DFT results

formula, system, theory, result
Si(110) surface with all other sites capped by H, "band of the Si-H stretch of SiH2 bonded to two Si (2 modes per cell) at the reacting site before the step Si2H5* → SiH* + SiH4(g) (at two bonded surface atoms (Si-Si2H5 and Si-H)), in-plane cell area of 1.3 nm²", PBEsol, average interatomic distance in the bonds that stretch 1.502 Å
α-cristobalite SiO2(101) with 4.9 single silanols per nm², "band of the Si-O stretch of OH bonded to Si (mixed with the bend of OH bonded to Si; motion of the slab's own bonds; 4 modes per cell) at the reacting site before the step O-H* + InMe3 → O-InMe2* + CH4, 1.6 nm² cell", r²SCAN+rVV10, average interatomic distance in the bonds that stretch 1.630 Å; Cartesian interatomic force constant along the bond 26.4 eV/Å²; share of the assigned vibration in the band 50 %